Calculated properties

Calculations on a surface O atom (bonded to Hf, and to Si of the adsorbate; accepting an H bond from O; 1.2 Å below the adsorbate-free surface's top heavy atom) beside intact adsorbed SiCl2 on a-HfO2 (6.7 OH/nm²) (coverage 0.84 per nm²) with PBEsol ΔSCF on r2SCAN+rVV10 geometries (remark: its lab check passed, but had no case like this; one small patch, and a learned potential made the glass; a bond of the surface opens) yield a core-level O 1s binding energy (from the vacuum level of the adsorbate-free surface, calibrated to one measured line) of 535.01 eV and a core-level O 1s binding-energy shift (relative to the substrate's own line) of 0.50 eV.

With PBEsol ΔSCF on r2SCAN+rVV10 geometries, we obtain for a surface O atom (bonded to Ru, and to Si of the adsorbate; 0.9 Å above the adsorbate-free surface's top heavy atom) beside the adsorbed product of the step Si2Cl6 → SiCl3* + SiCl3* (SiCl3 = trichlorosilyl) on Ru(0001), with a quarter layer of O in hcp hollows (2×2) (coverage 0.99 per nm²) (remark: its lab check passed, but had no case like this; the product may have lower forms) a core-level O 1s binding energy (from the Fermi level, calibrated to one measured line) of 530.34 eV.

Calculations on a surface O atom (bonded to H and 2 La, and to Zr of the adsorbate; 0.2 Å above the adsorbate-free surface's top heavy atom) beside the adsorbed product of the step O-Zr(NEtMe)3* + H2O → O-Zr(NEtMe)2(OH)* + HNEtMe (earlier: Zr(NEtMe)4 binds at O-H and loses NEtMe as HNEtMe) on hydroxyl-terminated hexagonal La2O3(0001) with a surface OH density of 10.0 nm⁻² (coverage 0.83 per nm²) with PBEsol ΔSCF on r2SCAN+rVV10 geometries (remark: its lab check passed, but had no case like this; one of several forms of this termination; the surface is metastable, as it has a lower form; the product may have lower forms; a little less sure, as it converged slowly) yield a core-level O 1s binding energy (from the vacuum level of the adsorbate-free surface, calibrated to one measured line) of 534.90 eV.

Calculations on an O atom (bonded to C; accepting an H bond from O) of intact adsorbed hexafluoroacetylacetone (enol) on bare, unpassivated (111) Cu2O (coverage 0.81 per nm²) with PBEsol ΔSCF on r2SCAN+rVV10 geometries (remark: its lab check passed, but had no case like this; another termination may be more stable; the surface is metastable, as it has a lower form; includes a rearrangement of the slab; at best metastable, as a reacted form is lower; less sure, as electrons probably drifted into a level that the hole pulls down) yield a core-level O 1s binding energy (from the vacuum level of the adsorbate-free surface, calibrated to one measured line) of 536.29 eV and a core-level O 1s binding-energy shift (relative to the substrate's own line) of 0.28 eV.

Calculations on an O atom (in a molecule with no bond to the surface; bonded to H and O; accepting an H bond from O, donating an H bond to O) of intact adsorbed H2O2 on hydroxylated α-Al2O3(0001) surface with 15.3 bridging OH groups per nm² (coverage 0.73 per nm²) with r2SCAN ΔSCF on r2SCAN+rVV10 geometries (remark: less sure, as electrons probably drifted into a level that the hole pulls down) yield a core-level O 1s binding energy (from the vacuum level of the adsorbate-free surface, calibrated to one measured line) of 538.21 eV, a core-level O 1s binding-energy shift (relative to the substrate's own line) of 3.97 eV and a final-state (screening) part of the O 1s shift (relative to the substrate's own line) of 1.01 eV.

Calculations on a surface O atom (bonded to Ti; accepting an H bond from N, accepting an H bond from O; 0.3 Å below the adsorbate-free surface's top heavy atom) beside reacted Zr(NMe2)4 (turned into C8H26N4Zr (with H2 from the slab, on O)) on TiO2(001) (anatase, hydroxylated, terminal OH at 4.7 nm⁻²) (coverage 0.78 per nm²) with HSE06 ΔSCF on r2SCAN+rVV10 geometries (remark: its lab check passed, but had no case like this; the real surface's full reconstruction is left out; other products may be lower) yield a core-level O 1s binding energy (from the vacuum level of the adsorbate-free surface, calibrated to one measured line) of 535.03 eV and a core-level O 1s binding-energy shift (relative to the substrate's own line) of -0.73 eV.

Calculations on a surface O atom (bonded to Si, and to Ga of the adsorbate; 0.4 Å below the adsorbate-free surface's top heavy atom) beside the adsorbed product of the step O-GaEt2* + NH3 → O-GaEt(NH2)* + C2H6 (earlier: GaEt3 binds at O-H and loses Et as C2H6) on α-cristobalite SiO2(101) surface with 4.9 single silanol groups per nm² (coverage 0.61 per nm²) with r2SCAN ΔSCF on r2SCAN+rVV10 geometries (remark: its lab check passed, but had no case like this; the product may have lower forms) yield a core-level O 1s binding energy (from the vacuum level of the adsorbate-free surface, calibrated to one measured line) of 536.85 eV, a core-level O 1s binding-energy shift (relative to the substrate's own line) of -1.12 eV, an initial-state part of the O 1s shift (relative to the substrate's own line) of -0.62 eV and a final-state (screening) part of the O 1s shift (relative to the substrate's own line) of -0.50 eV.

With PBEsol ΔSCF on r2SCAN+rVV10 geometries, we obtain for a surface O atom (bonded to Zn, and to Hf of the adsorbate; 0.6 Å above the adsorbate-free surface's top heavy atom) beside the adsorbed product of the step O-H* + Hf(NMe2)4 → O-Hf(NMe2)3* + HNMe2 on hydroxylated wurtzite ZnO(0001), with 5.6 bridging OH per nm² (coverage 0.92 per nm²) (remark: its lab check passed, but had no case like this; the slab has an unscreened polarization field; the slab's own field lowers the top's lines by roughly 0.2 eV against the substrate's; the product may have lower forms) a core-level O 1s binding energy (from the vacuum level of the adsorbate-free surface, calibrated to one measured line) of 532.60 eV and a core-level O 1s binding-energy shift (relative to the substrate's own line) of -0.92 eV.